First-principles data

With HSE06, we obtain for substitutional P on the O site (P_O) in α-aluminum(III) oxide (lowest-energy configuration for each charge state) (remark: not checked against measurements) a lowest principal value of the elastic dipole tensor for q = -1, EF = E_VBM (positive = expansive) of 20.1 eV, an intermediate principal component of the defect elastic dipole in charge state -1, Fermi energy at the valence-band maximum, positive for a defect that expands the host of 32.8 eV and a maximum principal elastic dipole, charge -1, EF − E_VBM = 0 (positive for expansion) of 41.4 eV.